First-principles data

rSCAN run on Rb3TlGa4Se4Te4 in C222 (remark: doubtful: it includes the strain energy of another functional's geometry) finished: energy of mixing from TlGaSeTe and RbGaSeTe in the Fmmm structure = 1.804 meV/atom